Simulation summary

DFT-r2SCAN gives Co_Al in YAG (Y3Al5O12) in #230 (at the 16a Wyckoff position with 6 O nearest neighbours, average distance 1.92 Å) a Bader charge of the Co atom (defect charge +1) of 1.74 e, a Bader charge of the Co atom (defect charge 0) of 1.54 e, a Bader charge of the Co atom (defect charge -1) of 1.38 e and a Bader charge of the Co atom (defect charge -2) of 0.88 e.